Calculated properties

In experiments on Bi2S3 (Pnma), the bulk modulus is 36.6 GPa. We ran r2SCAN+rVV10 on bismuthinite (Bi2S3) and found that its bulk elastic modulus is 36 GPa.
We ran DFT (r2SCAN) on zincblende SnSi and found that its computed E_gap is 0.77 eV.